Simulation summary

* C₂₄H₁₆Cl₂Cu₂N₂O₂ [P-1]: r²SCAN+rVV10 mean Bader charge (N) -1.28 e, mean Bader charge (H) 0.07 e, mean Bader charge (Cu) 0.66 e, mean Bader charge (C) 0.16 e, mean Bader charge (O) -1.15 e, mean Bader charge (Cl) -0.65 e
* LaPaPt2Ge2 [P-3m1]: r2SCAN states at the Fermi level 0.35 per eV per atom
* KZnCrTe3 [P21/m]: r²SCAN+rVV10 shifted to the HSE06 gap theoretical onset above band gap 0.28 eV, onset of direct absorption at 10 per μm 1.66 eV, direct absorption at 589 nm 20 per μm, efficiency of an ideal solar cell 0.5 μm thick by direct absorption 20.8 %
* Ru5Rh3 [Pmm2]: r2SCAN states at the Fermi level 0.93 per eV per atom
* Ni₃Cu₄Au₂ [C2/m]: r2SCAN mean Bader basin volume (Ni) 11.2 Å³, mean Bader basin volume (Cu) 10.9 Å³, mean Bader basin volume (Au) 17.4 Å³
* ZrV₂Al₄ [I4/mmm]: r2SCAN unscreened plasma energy of free electrons 1.97 eV, least unscreened plasma energy over polarisations 1.56 eV, lowest plasmon 16.90 eV, sunlight absorbed by an opaque piece 47 %, daylight through a 10 nm film 19 %, width of hyperbolic range 0.00 eV
* BiNpBr6 [C2/m]: r²SCAN+rVV10 magnetisation 0.17 T
* Sc3NiRu2 [P4/mmm]: r2SCAN elastic constant (C11) 264 GPa, elastic constant (C12) 75.0 GPa, elastic constant (C13) 79.6 GPa, elastic constant (C33) 250 GPa, elastic constant (C44) 49.7 GPa, elastic constant (C66) 53.3 GPa
* TiVRu₂ [P4/mmm]: r2SCAN mean Bader basin volume (Ti) 8.8 Å³, mean Bader basin volume (V) 9.7 Å³, mean Bader basin volume (Ru) 18.5 Å³
* TaAl₇ [Fm-3m]: r2SCAN absorption of a small sphere in water (400 to 700 nm) 12 μm²/μm³, absorption of a small sphere in water (700 to 1350 nm) 1.9 μm²/μm³
* Sc₄AuSnN₂ [P-6m2]: r2SCAN interband ε2 (3 eV) 8.0, interband ε2 (5 eV) 8.4
* Sc3Pt4Sn4 [Immm]: r2SCAN interband ε2 (3 eV) 16, interband ε2 (5 eV) 8.9